Task: estimate the the study of adsorption in HSE06 (starting from r2SCAN's structures) result for the (121) surface of orthorhombic BaNi₂P₄.
Answer: COOH adsorption energy (HSE06) -0.65 eV, COOH adsorption energy minus HCOO adsorption energy with the HSE06 hybrid functional 0.683 eV and HCOO adsorption energy (HSE06) -1.34 eV

Q: What does the study of adsorption in HSE06 (starting from r2SCAN's structures) give for the (017) surface of La₃Ni₄P₄ (space group Immm, no. 71)?
A: The COOH adsorption energy (HSE06) is -2.43 eV, the COOH adsorption energy minus HCOO adsorption energy with the HSE06 hybrid functional is 0.554 eV and the HCOO adsorption energy (HSE06) is -2.99 eV.